First-principles data

FeAg [P4/mmm]
functional: PBEsol
remark: doubtful: the cell and its end members may not have kept one structure
mixing enthalpy (reference states: Ag and Fe, both in space group Fm-3m): 391.4 meV per atom